{"formula": "Cs2AlF6", "sg": "P-3m1", "case": "at 15 GPa", "xc": "BEEF-vdW", "remark": "doubtful: the average over energy may be far from the value at the Fermi level itself, and can even change the other way", "electronic density of states near the Fermi level (within about 0.2 eV) [states/eV per atom]": 1.455}
{"formula": "TaNb2S3Se3", "sg": "P3m1", "xc": "r2SCAN-L", "electronic density of states near the Fermi level (within about 0.2 eV) [states/eV per atom]": 0.634}
{"formula": "Sr2Pt3AuGa4", "sg": "P-4m2", "case": "+1% biaxial strain in the (001) plane", "xc": "mBEEF", "electronic density of states near the Fermi level (within about 0.2 eV) [states/eV per atom]": 0.451}
{"formula": "Ti3Se2Te4", "sg": "P-3m1", "case": "on the lattice of Zr3Se2Te4", "xc": "rVV10", "electronic density of states near the Fermi level (within about 0.2 eV) [states/eV per atom]": 0.640, "Hill shear modulus [GPa]": 11.83, "Hill-averaged Young's modulus [GPa]": 27.97, "c11 [GPa]": 55.30, "c12 [GPa]": 8.24, "c13 [GPa]": 5.18}
{"formula": "Pt2AgNiSi4", "sg": "Pm", "case": "-1.5% biaxial strain in the (001) plane", "xc": "SCAN", "electronic density of states near the Fermi level (within about 0.2 eV) [states/eV per atom]": 0.306}
{"formula": "CrIr2", "sg": "C2/m", "xc": "HISS", "electronic density of states near the Fermi level (within about 0.2 eV) [states/eV per atom]": 0.605}
{"formula": "V2IrNi2Si4", "sg": "P3m1", "case": "+2% uniaxial strain along [0001]", "xc": "GGA-PBEsol", "electronic density of states near the Fermi level (within about 0.2 eV) [states/eV per atom]": 0.575, "spin polarisation of the electronic states near the Fermi level [%]": 35.47, "maximum atom-resolved spin moment [μ_B]": 0.590, "E_strain [meV/atom]": 3.380, "uniaxial stress σ (positive in tension) [GPa]": 3.807}
{"formula": "Mg2Gd3Cd", "sg": "Cmmm", "case": "on the lattice of Mg2Gd3In", "xc": "GGA-PBEsol", "electronic density of states near the Fermi level (within about 0.2 eV) [states/eV per atom]": 1.165, "spin polarisation of the electronic states near the Fermi level [%]": -8.41, "maximum atom-resolved spin moment [μ_B]": 6.963}
{"formula": "Ir2NiCu2Al5", "sg": "Cm", "case": "on the lattice of Co2NiCu2Al5", "xc": "r²SCAN", "electronic density of states near the Fermi level (within about 0.2 eV) [states/eV per atom]": 0.329}
{"formula": "NbNi2Al3", "sg": "P4/mmm", "xc": "LDA", "electronic density of states near the Fermi level (within about 0.2 eV) [states/eV per atom]": 0.388}
{"formula": "CsErSe2", "sg": "R-3m", "xc": "GGA-PBEsol", "electronic density of states near the Fermi level (within about 0.2 eV) [states/eV per atom]": 1.404, "average Fermi velocity [10⁵ m/s]": 0.416, "spin polarisation of the electronic states near the Fermi level [%]": -91.13, "maximum atom-resolved spin moment [μ_B]": 2.699}
{"formula": "SrCd2Sn2", "sg": "P21/m", "case": "on the lattice of SrZn2Sn2", "xc": "r²SCAN", "electronic density of states near the Fermi level (within about 0.2 eV) [states/eV per atom]": 0.156, "Hill shear modulus [GPa]": 28.12, "Hill-averaged Young's modulus [GPa]": 76.38, "isotropic Poisson ratio (VRH)": 0.358, "polycrystalline longitudinal elastic wave velocity v_l [km s⁻¹]": 4.116, "transverse elastic wave velocity in the polycrystal [km s⁻¹]": 1.935}
{"formula": "NbVN", "sg": "P4/nmm", "xc": "r²SCAN", "electronic density of states near the Fermi level (within about 0.2 eV) [states/eV per atom]": 0.437, "Hill shear modulus [GPa]": 154.5, "Hill-averaged Young's modulus [GPa]": 391.1, "c12 [GPa]": 193.5, "c13 [GPa]": 165.5, "c33 [GPa]": 453.8}
{"formula": "VPSe", "sg": "Immm", "case": "+2.25% biaxial strain in the (001) plane", "xc": "GGA-PBEsol", "electronic density of states near the Fermi level (within about 0.2 eV) [states/eV per atom]": 0.838, "spin polarisation of the electronic states near the Fermi level [%]": 19.11, "maximum atom-resolved spin moment [μ_B]": 0.345, "E_strain [meV/atom]": 12.22, "average in-plane stress (tensile positive) [GPa]": 5.569}
{"formula": "Ru7Al3", "sg": "C2/m", "case": "on the lattice of Ru7Ga3", "xc": "HSE06", "electronic density of states near the Fermi level (within about 0.2 eV) [states/eV per atom]": 0.355}
{"formula": "InTe", "sg": "Fm-3m", "case": "-2% uniaxial strain along [110]", "xc": "r²SCAN", "electronic density of states near the Fermi level (within about 0.2 eV) [states/eV per atom]": 0.472, "average Fermi velocity [10⁵ m/s]": 9.519, "E_strain [meV/atom]": 1.921, "uniaxial stress σ (positive in tension) [GPa]": -1.000}